W_Ti at the (131) twin boundary in C54 TiSi₂, area per solute 0.73 nm², axis convention a < b < c | RPBE (remark: not checked against measurements) | Rice-Wang change in the work of separation per solute atom (negative if embrittling) (solute left where the cleavage finds it): 0.54 eV